Calculated properties

Q: What does MS2 give for a freestanding sheet of hexagonal WS2 (tungsten disulfide) [P63/mmc] (2 layers thick) (remark: doubtful: it includes the strain energy of another functional's geometry)?
A: The cleavage energy is -0.07 J/m2.

Task: estimate the MACE-MPA-0 (machine-learned potential) result for the Ba_Sr defect in rhombohedral HfSrP2 [R-3m] (substituted fraction x = 1/7).
Answer: substitution energy 0.52 eV